DFT results

Pd3TlO4 (space group Fm-3m, No. 225), n-type conduction by r2SCAN with spin–orbit coupling (remark: The undoped crystal's own electrons and holes change the coefficient by 10 μV/K or more up to 10¹⁸ per cm³ at 900 K, and the second set's often at heavier doping and lower temperature too. Those values hang on the gap, and on giving electrons and holes the same relaxation time. r2SCAN usually makes a gap too narrow. HSE06 gives these bands a gap of 1.96 eV) → Seebeck coefficient at 300 K (doping 1e+18 per cm³) -468 μV/K, Seebeck coefficient at 300 K (doping 1e+19 per cm³) -276 μV/K, Seebeck coefficient at 300 K (doping 1e+20 per cm³) -128 μV/K, Seebeck coefficient at 300 K (doping 1e+21 per cm³) -111 μV/K
Sn3In4O12 (space group P1, No. 1) by r2SCAN meta-GGA → powder d 0.37 pm/V, largest d with pump and harmonic polarised alike 0.73 pm/V, Miller ratio 0.009 pm/V